Computed values

Compound  Symmetry  Functional  net spin moment [μB/atom]
RhVO₄ (rhodium vanadate)  Pnc2, orthorhombic  r2SCAN  0.00
BiTeF  R-3m, rhombohedral  r2SCAN+D4  0.00